Simulation summary

[r²SCAN+rVV10] NaB₂F₇ [P1, No. 1]: magnetic moment per atom = 0.00 μB per atom
[PBEsol] Rb2Pd3Tl4 [R-3m]: magnetic moment per atom = 0.00 μB per atom
[r2SCAN] Ag₃GeS₃Cl [Cmc2₁, No. 36]: magnetic moment per atom = 0.00 μB per atom
[r²SCAN+rVV10] CsHgScI₆ [R3, No. 146]: magnetic moment per atom = 0.00 μB per atom
[r2SCAN] HfFeRu₂ [Fm3̄m, No. 225]: magnetic moment per atom = 1.07 μB per atom
[r2SCAN] CsTaO₂(OH)₂ [P31m, No. 157]: magnetic moment per atom = 0.00 μB per atom
[HSE06+D3] GaSeBr [Pca2₁, No. 29]: magnetic moment per atom = 0.00 μB per atom
[r2SCAN] CuBe₂B [Fm3̄m, No. 225]: magnetic moment per atom = 0.00 μB per atom
[r²SCAN+rVV10] Cs2TiOF4 [P4/nmm]: magnetic moment per atom = 0.00 μB per atom
[r²SCAN+rVV10] CsTlSn₂Te₄ [I222, No. 23]: magnetic moment per atom = 0.00 μB per atom
[r²SCAN+rVV10] Na₂ThSb₂ [P3̄m1, No. 164]: magnetic moment per atom = 0.00 μB per atom
[r²SCAN+rVV10] ScOBr [Pmmn, No. 59]: magnetic moment per atom = 0.00 μB per atom
[r2SCAN] LiMgCuSi₂ [I4̄m2, No. 119]: magnetic moment per atom = 0.00 μB per atom
[r²SCAN+rVV10] YGe₂Br₆F [P6̄m2, No. 187]: magnetic moment per atom = 0.00 μB per atom
[r²SCAN+rVV10] KTlO [C2/m, No. 12]: magnetic moment per atom = 0.00 μB per atom
[r²SCAN+rVV10] CsGaTe₂ [C2/c, No. 15]: magnetic moment per atom = 0.00 μB per atom
[r²SCAN+rVV10] KYSiS₄ [P2₁, No. 4]: magnetic moment per atom = 0.00 μB per atom
[r²SCAN+rVV10] ScAlCl₆ [R3, No. 146]: magnetic moment per atom = 0.00 μB per atom
[r²SCAN+rVV10] Mg₉Se₈I₂ [P4̄m2, No. 115]: magnetic moment per atom = 0.00 μB per atom
[r²SCAN+rVV10] Pt₆HgIn₅ [Imm2, No. 44]: magnetic moment per atom = 0.00 μB per atom
[r2SCAN] NaLaNb₄O₁₂ [P2, No. 3]: magnetic moment per atom = 0.00 μB per atom
[r2SCAN] Heusler Pd₂HfSn: magnetic moment per atom = 0.00 μB per atom
[r2SCAN] NaVWO6 [Cc]: magnetic moment per atom = 0.00 μB per atom
[PBEsol] Na2H(OH) [Cm]: magnetic moment per atom = 0.00 μB per atom
[r2SCAN] TlWSbO₆ [Ima2, No. 46]: magnetic moment per atom = 0.00 μB per atom
[rev-vdW-DF2] Y₂GeI₂ [R3̄m, No. 166]: magnetic moment per atom = 0.00 μB per atom
[PBEsol] La5LuF18 [P1]: magnetic moment per atom = 0.00 μB per atom
[r2SCAN] LiF [P6₃/mmc, No. 194]: magnetic moment per atom = 0.00 μB per atom
[r²SCAN+U] delafossite AgFeO₂ [R3̄m, No. 166]: magnetic moment per atom = 0.00 μB per atom
[r²SCAN+rVV10] LiSb₃O₇ [Pc, No. 7]: magnetic moment per atom = 0.00 μB per atom
[r2SCAN] KCaF₃ [R3̄c, No. 167]: magnetic moment per atom = 0.00 μB per atom
[PBE] Ba4CdSn6 [P-6m2]: magnetic moment per atom = 0.00 μB per atom